crystal; symmetry; system; theory; remark; result
Pd3CoSeSTe2; P3m1; 1 + 1 superlattice; PET-OMat-S (machine-learned potential); -; ΔEf -0.22 eV/atom
TaWN; R-3m; 2 + 2 superlattice; PET-OMat-S (machine-learned potential); -; average volume per atom 12.8 Å³ per atom
Zn2AsBr; -; sheet, two layers, turned 180°, Br over Br; r2SCAN+rVV10; doubtful; valence band maximum below the vacuum level 4.39 eV
In2SeS; -; two-dimensional crystal, two layers, turned 180°, Se over a hollow; HSE06@PBE; doubtful; valence band maximum below the vacuum level 6.42 eV